Simulation summary

According to HISS, oxygen vacancy (V_O) in low-density amorphous InGaZnO4 (ρ = 5.24 g/cm³) (mean over sites, Fermi level at the conduction band minimum, against ½O2) (remark: a learned potential made the glass; not checked against measurements) has an E_f (q = +2) of 4.88 eV and an E_f (q = 0) of 3.85 eV. At the HSE06//r2SCAN+rVV10 level, the reaction H(surface) + HF(g) → F(surface) + H2(g) on Si0.5Ge0.5(100)-(2×1), with one H on each dimer atom, after replacing 4.9 H per nm² by F (1.23 nm² cell) (remark: r2SCAN+rVV10 missed its lab check on metals; a rebuilt layer, which a real surface needn't reach; one random arrangement of the alloy) shows a mean differential reaction energy over the range from zero to this coverage of -0.63 eV and a mean reaction energy between 3.3 nm⁻² and this coverage of -0.21 eV. According to transition-state theory on rev-vdW-DF2//r2SCAN+rVV10, dichlorobis(cyclopentadienyl)hafnium adsorbed on a full inhibitor layer of acetic acid (bound by AcOH + OH* → C2H3O2* + H2O; 3.4 per nm²) on amorphous SiO2 with 4.1 OH per 100 Å² of surface (1.45 nm² cell) (remark: not checked against measurements; one patch of a glass that a learned potential made; the slab has a lower form; with estimated vibrations) has an Arrhenius activation energy for molecular desorption (250 °C) of 0.73 eV, a log10 of the rate coefficient for molecular desorption in s⁻¹ at 150 °C of 8.9, a log10 of the rate coefficient for molecular desorption in s⁻¹ at 250 °C of 10.6 and a log10 of the rate coefficient for molecular desorption in s⁻¹ at 350 °C of 11.7. According to rev-vdW-DF2//r2SCAN+rVV10, the reaction Ru(tmm)(CO)3 → C7H5O3Ru* + H* (by C-H scission; Ru(tmm)(CO)3 = tricarbonyl(trimethylenemethane)ruthenium) on bare (110) face of molybdenum (1.12 nm² cell) (remark: r2SCAN+rVV10 missed its lab check on barriers; the adsorbed molecule has a nearly broken bond) has a surface reaction barrier starting from the adsorbed state of 0.54 eV. According to r2SCAN + spin-orbit coupling, ThCr2Si2-type SrPd2Sb2 (I4/mmm) (r2SCAN structure) has a mean Fermi velocity vF of 8.17 ×10⁵ m/s. According to DFT-r2SCAN, a-In-Ga-Zn-O (In:Ga:Zn = 10:1:1) containing an H_i defect (charge -1, as a hydroxyl whose O is bonded to In at 2.08 Å, In at 2.21 Å, In at 2.43 Å, with the next O 1.53 Å from H) (remark: a learned potential made the glass; this method's wavenumbers just missed their lab check) has a harmonic vibrational frequency of the O-H stretch of 2659 cm⁻¹, a r(O–H) of 1.017 Å and a q_Bader(H) of 0.63 e. At the HSE06 on r2SCAN+rVV10 geometries level, SnS-structured monolayer GeSe (at +4% strain along the zigzag axis with the other axis held, relaxed from a polar start) (remark: not checked against measurements) shows a theoretical band gap of 2.08 eV. According to r2SCAN+rVV10, an antipolar Pbca HfO2 (211) slab in vacuum (5 cation layers) (indexed on a 10.0 × 5.2 × 5.0 Å cell, at +3% biaxial strain, bare) (remark: not checked against measurements) has a mean bond length in cation plane 1 from the higher-E_vac surface of 2.106 Å, a mean bond length in cation plane 2 from the higher-E_vac surface of 2.153 Å, a mean bond length in cation plane 3 from the higher-E_vac surface of 2.146 Å, a mean bond length in cation plane 4 from the higher-E_vac surface of 2.132 Å and a mean bond length in cation plane 5 from the higher-E_vac surface of 2.088 Å.